DFT results

Compound; Space group; Functional; Crystal density [g/cm3]; Signed distance to the hull of all other phases (positive above) [meV/atom]; Cohesive energy of the solid [eV per atom]; Density of states at the Fermi level [per eV per atom]; observed
ZnSnAs2; R3m; r²SCAN+rVV10; 5.56; 41; 3.03; 0.02; ZnSnAs2 (I-42d): density 5.53 g/cm³ (298 K, pycnometry)